Calculated properties

RPBE//rev-vdW-DF2 predicts that the surface reaction SiCl<sub>2</sub>N(C(CH<sub>3</sub>)(NCH(CH<sub>3</sub>)<sub>2</sub>))(CH(CH<sub>3</sub>)<sub>2</sub>)(ads) → SiClN(C(CH<sub>3</sub>)(NCH(CH<sub>3</sub>)<sub>2</sub>))(CH(CH<sub>3</sub>)<sub>2</sub>)(ads) + Cl(ads) on CoSi(100) with Co/Si termination has an activation barrier from the adsorbed reactant of 0.52 eV.
rev-vdW-DF2 gives the dissociation of adsorbed N<sub>2</sub>H<sub>4</sub> into 2 adsorbed NH<sub>2</sub> on Ru(0001) at a Cp precoverage of 1.3 nm⁻² (1.59 nm² cell) (remark: this method missed its lab check on clean surfaces' barriers) an activation barrier from the adsorbed reactant of 0.31 eV and a reverse activation barrier from the separately adsorbed products of 2.16 eV.
r2SCAN+rVV10//rev-vdW-DF2 predicts that the elementary step AlCl3F* → AlCl2F* + Cl* at the Al/Rh-terminated (110) surface of RhAl (remark: the same calculation in rev-vdW-DF2 missed its lab check) has an activation barrier from the adsorbed reactant of 0.47 eV.
RPBE//rev-vdW-DF2 gives SiCl<sub>2</sub>OH* → SiCl<sub>2</sub>* + OH* on Ru/Si-terminated RuSi(110) with the CsCl structure an activation barrier from the adsorbed reactant of 0.95 eV.
rev-vdW-DF2 predicts that the reaction (MeCp)* → cyclo[C(CH2)CHCHCHCH]* + H* on Rh(211) (remark: this method missed its lab check) has an activation barrier from the adsorbed reactant of 0.41 eV.
RPBE//rev-vdW-DF2 gives CH<sub>3</sub>CHOH* → CH<sub>2</sub>CHOH* + H* on Cu(111) an activation barrier from the adsorbed reactant of 0.69 eV.
RPBE//rev-vdW-DF2 predicts that the dissociation of adsorbed cyclo[C(CH<sub>2</sub>CH<sub>3</sub>)(SiCl)CHCHCHCH] into adsorbed EtCp and SiCl on the Si-terminated (111) surface of CoSi<sub>2</sub> has an activation barrier from the adsorbed reactant of 0.66 eV.
optB88-vdW//rev-vdW-DF2 gives the reaction cyclo[CH2CH2CHCHCH]* → CpH* + H* on Si-terminated IrSi(011) (axes b < a < c) (remark: the same calculation in rev-vdW-DF2 missed its lab check) an activation barrier from the adsorbed reactant of 1.23 eV.
r2SCAN+rVV10//rev-vdW-DF2 gives dissociation of adsorbed CH into C* and H* on Co(0001) (remark: the same calculation in rev-vdW-DF2 missed its lab check) an activation barrier from the adsorbed reactant of 1.22 eV.
optB88-vdW//rev-vdW-DF2 predicts that the reaction MoH2Cp2* → MoHCp2* + H* on Mo(110) precovered with 11.4 H per nm² (1.75 nm² cell) (remark: the same calculation in rev-vdW-DF2 missed its lab check on clean surfaces' barriers; an adsorbed state may be short-lived) has an activation barrier from the adsorbed reactant of 0.41 eV.
rev-vdW-DF2 predicts that scission of surface-bound Si(CH<sub>3</sub>)<sub>2</sub>(CHCH<sub>2</sub>) into surface-bound Si(CH<sub>3</sub>)<sub>2</sub> and CH<sub>2</sub>CH on the Al termination of θ-CuAl<sub>2</sub>(001) (remark: this method missed its lab check) has an activation barrier from the adsorbed reactant of 0.79 eV.
optB88-vdW//rev-vdW-DF2 gives the reaction SiH3N(CH3)2* → SiH2N(CH3)2* + H* on Si-terminated MnP-type RhSi(011) (axes b < a < c) (remark: the same calculation in rev-vdW-DF2 missed its lab check; it probably has a faster way to split) an activation barrier from the adsorbed reactant of 0.07 eV and an energy of the transition state relative to the gas-phase reactant of -1.63 eV.
r2SCAN+rVV10//rev-vdW-DF2 predicts that the reaction Al(CH3CH(CH2)CH3)2Cl* → Al(CH3CH(CH2)CH3)Cl* + CH3CH(CH2)CH3* on Al-terminated RuAl(100) (remark: the same calculation in rev-vdW-DF2 missed its lab check) has an activation barrier from the adsorbed reactant of 1.09 eV and an energy of the transition state relative to the gas-phase reactant of -1.08 eV.
r2SCAN+rVV10//rev-vdW-DF2 predicts that the reaction IrO(hfac)* → Ir(hfac)* + O* on Ir(111) (hfac: hexafluoroacetylacetonate) (remark: the same calculation in rev-vdW-DF2 missed its lab check) has an activation barrier from the adsorbed reactant of 1.03 eV.
rev-vdW-DF2 gives the elementary step Si<sub>2</sub>H<sub>6</sub>* + * → SiH<sub>3</sub>SiH<sub>2</sub>* + H* on TaSi<sub>2</sub>(10-12) with Si termination (remark: this method missed its lab check; an adsorbate has partly split; it probably has a faster way to split; the saddle is mainly another motion than the bond's breaking; further bonds break past the saddle) an activation barrier from the adsorbed reactant of 0.17 eV.
r2SCAN+rVV10//rev-vdW-DF2 gives the transfer of one nitrogen atom from adsorbed MoO<sub>2</sub>N to the Mo/N-terminated β-Mo<sub>2</sub>N(001) surface to leave adsorbed MoO<sub>2</sub> (remark: the same calculation in rev-vdW-DF2 missed its lab check) an activation barrier from the adsorbed reactant of 0.90 eV.
RPBE//rev-vdW-DF2 gives the reaction NbH3(cyclo[CCHCHCHCH])(Cp)* → NbH3(Cp)* + cyclo[CCHCHCHCH]* on Si-terminated NbSi2(10-12) an activation barrier from the adsorbed reactant of 0.94 eV.
RPBE//rev-vdW-DF2 predicts that the reaction CH* → C* + H* on Si-terminated C49-TiSi2(021) (axes a < c < b) has an activation barrier from the adsorbed reactant of 1.57 eV.
RPBE//rev-vdW-DF2 predicts that the reaction PtCl2(CO)* → PtCl2* + CO* on Si-terminated PtSi(011) (axes b < a < c) has an activation barrier from the adsorbed reactant of 1.37 eV.
RPBE//rev-vdW-DF2 predicts that the reaction Al(MeCp)(CH3)2* → Al(CH3)2* + (MeCp)* on Al/Sc-terminated Al3Sc(111) has an activation barrier from the adsorbed reactant of 0.03 eV and an energy of the transition state relative to the gas-phase reactant of 0.00 eV.
rev-vdW-DF2 gives the reaction MoH2(Cp)* → MoH2* + (Cp)* on Si-terminated tetragonal MoSi2(112) (remark: this method missed its lab check; a much lower path may exist; the saddle is mainly another motion than the bond's breaking) an activation barrier from the adsorbed reactant of 1.73 eV.
optB88-vdW//rev-vdW-DF2 gives the elementary step SiHF* + * → SiH* + F* on NiSi<sub>2</sub>(111) with Si termination (remark: the same calculation in rev-vdW-DF2 missed its lab check) an activation barrier from the adsorbed reactant of 0.70 eV.
rev-vdW-DF2 gives SiBrCH<sub>3</sub>* → CH<sub>3</sub>* + SiBr* on Si-terminated Mo<sub>3</sub>Si(110) (remark: this method missed its lab check) an activation barrier from the adsorbed reactant of 1.31 eV.
RPBE//rev-vdW-DF2 predicts that CH<sub>2</sub>* → CH* + H* on N/Ti-terminated TiN(100) has an activation barrier from the adsorbed reactant of 1.11 eV.
rev-vdW-DF2 gives AlH(CH<sub>3</sub>)Cl* → AlHCl* + CH<sub>3</sub>* on Al-terminated Al<sub>3</sub>Ta(110) (remark: this method missed its lab check) an activation barrier from the adsorbed reactant of 0.75 eV and an energy of the transition state relative to the gas-phase reactant of -1.25 eV.
RPBE//rev-vdW-DF2 predicts that decomposition of adsorbed Si(CH3)2 to adsorbed SiCH3 and adsorbed CH3 on the Ni(111) surface has an activation barrier from the adsorbed reactant of 0.63 eV.